Ag2CuMo2 [I4mm] by r²SCAN → lowest optical phonon at the zone centre (negative if imaginary) 78.09 cm⁻¹
Hf3RuZn2 [P4/mmm] by vdW-DF2 → volume 19 Å³/atom
VW [R-3m], 4 + 4 superlattice by HSE12s+SOC → computed band gap 0.0 eV
MoTaW4 [Cmmm] by PBEsol → longitudinal speed of sound in a polycrystal 5.233 km/s, transverse speed of sound in a polycrystal 2.811 km/s, elastic Debye temperature 371.6 K
Cr5MoSi2 [P-4m2] by r²SCAN → density of states within about 0.4 eV of the Fermi level 0.647 states/eV per atom, highest zone-centre vibration of the computed cell 430.2 cm⁻¹, energy of mixing from Mo3Si and Cr3Si in the Pm-3n structure 43.09 meV/atom
NaScTe2 [P-3m1] by vdW-DF2 → volume 31 Å³/atom
Ge4Sn [R3m] by r²SCAN → formation energy 0.0 eV/atom
CGe8Si3 [P3m1] by r²SCAN → density of states within about 0.4 eV of the Fermi level 0.082 states/eV per atom